Calculated properties

Task: estimate the DFT (PBEsol) result for trigonal InAl₂PSb₂ in #156.
Answer: elastic tensor component C33 111.0 GPa, elastic tensor component C44 24.30 GPa, Poisson's ratio (Hill) 0.291, hardness (Vickers, empirical estimate) 4.074 GPa, longitudinal sound velocity vl (polycrystalline) 4.552 km s⁻¹ and transverse sound velocity vt of the polycrystalline aggregate 2.471 km s⁻¹

Task: estimate the r2SCAN meta-GGA result for rhombohedral HgBe₃S₃Se in #160.
Answer: volume per atom 17.6 A^3/atom